According to Boltzmann equation in the hybrid HSE06, Cd₄Ge₂O₁₀ in Imm2 (temperature: 300) has a direction-averaged lattice thermal conductivity κ_lat at 300 K from the HSE06 phonon BTE of 2.57 W/(m·K), a LTC in the most thermally resistive direction at 300 K from the phonon Boltzmann equation at the HSE06 level of 2.37 W/(m·K), a max/min LTC anisotropy at 300 K (DFT-HSE06 + BTE) of 1.18, a HSE06 mean relative line width of the phonon modes at 300 K from the Peierls-Boltzmann equation of 4.11 % and a proportion of lattice thermal conductivity due to interband phonon tunnelling at 300 K (Boltzmann transport, HSE06) of 8.71 %.